Simulation summary

Within optB88-vdW//rev-vdW-DF2, cyclo[CCCHCHCCHCHCH] adsorbed on Rh(100) (remark: the same calculation in rev-vdW-DF2 missed its lab check) is found to have a formation energy referenced to gas-phase CH4 and H2 of 8.23 eV.

Within optB88-vdW//rev-vdW-DF2, CF3C(O)O* on O-precovered Ir(111), 5.8 O nm⁻² (1.03 nm² surface supercell) (remark: the same calculation in rev-vdW-DF2 missed its lab check on clean surfaces) is found to have an E_f (vs. H2O(g), CH4(g), HF(g), H2(g)) of 3.61 eV and an adsorption energy penalty vs. the clean surface (positive = weaker binding) of 0.05 eV.

Within r2SCAN+rVV10//rev-vdW-DF2, CO-precovered (3.6 nm⁻²), Si-terminated CoSi2(111) with adsorbed SiH2CH3 (1.12 nm² surface supercell) (remark: the same calculation in rev-vdW-DF2 missed its lab check on clean surfaces) is found to have a reaction energy to form it from the gases CH4, SiH4 and H2 of -0.67 eV and an adsorption energy penalty vs. the clean surface (positive = weaker binding) of 0.08 eV.

CH3C(CH3)CH3 adsorbed on the Al-terminated NiAl(100) surface was studied in r2SCAN+rVV10//rev-vdW-DF2 (remark: the same calculation in rev-vdW-DF2 missed its lab check), where its formation energy referenced to gas-phase CH4 and H2 equals 1.88 eV.

CH3N* on Al/Cu-terminated θ-CuAl2(101) was studied in RPBE//rev-vdW-DF2 (remark: the same calculation in rev-vdW-DF2 missed its lab check), where its reaction energy to form it from the gases CH4, NH3 and H2 equals 0.89 eV.

Within optB88-vdW//rev-vdW-DF2, CH2C(CH2)NCH on (010)-oriented NiSi with a mixed Ni/Si terminating layer (crystal axes chosen so that b < a < c) (remark: the same calculation in rev-vdW-DF2 missed its lab check) is found to have a reaction energy to form it from the gases CH4, NH3 and H2 of 3.58 eV.

MoO(OH)Cl2 on (110)-oriented tetragonal MoSi2 with a mixed Mo/Si terminating layer was studied in rev-vdW-DF2 (remark: this method missed its lab check), where its formation energy ΔEf with respect to solid molybdenum and gaseous HCl, H2O and H2 equals -4.41 eV.

F_i in a-Ga-Zn-O (Ga:Zn = 5:1) (average over sites, Fermi energy at the conduction band bottom, with respect to ½F2) was studied in HISS (remark: a learned potential made the glass; not checked against measurements), where its ΔEf (charge -1) equals -4.23 eV.

Within r2SCAN meta-GGA, H_i at the Si3N4/Al0.25Ga0.75N interface for both polarities of Al0.25Ga0.75N (2.0 Å into the amorphous Si3N4 from interface 2, the N face, (000-1), of Al0.25Ga0.75N against Si3N4, bonded to 1 N at charge +1, bonded to 1 N at charge -1, Fermi level at the VBM of Al0.25Ga0.75N, against H2 molecules) (remark: one site in one model; the defect moves or rebonds away from this site; the H stays a proton, with its electrons on the stack's own atoms; not checked against measurements) is found to have a ΔEf, charge state 0 of 0.04 eV.

Within rev-vdW-DF2, CHOH adsorbed on Mo(110) precovered with 2.3 (EtCp) per nm² (1.75 nm² cell) (remark: this method missed its lab check on clean surfaces) is found to have a reaction energy to form it from the gases CH4, H2O and H2 of 1.18 eV.

Within HSE06 hybrid DFT, interstitial hydrogen close to the interface of o-HfO2(100) with amorphous SiO2 (2.8 Å into the amorphous SiO2 from interface 2, bonded to 1 O at charge +1, bonded to 1 Hf + 1 Si at charge -1, Fermi level at the VBM of orthorhombic HfO2, against H2 molecules) (remark: one site in one model; not checked against measurements) is found to have a ΔEf, charge state 0 of 2.27 eV.

Within optB88-vdW//rev-vdW-DF2, atomic H adsorbed on Al-terminated RuAl(100) precovered with 2.5 (EtCp) per nm² (1.61 nm² surface supercell) (remark: the same calculation in rev-vdW-DF2 missed its lab check on clean surfaces; the layer rearranges into a higher form than its reference, and a lower one may exist; the search may have missed a lower arrangement of the layer) is found to have a reaction energy of formation from gaseous H2 of 0.13 eV.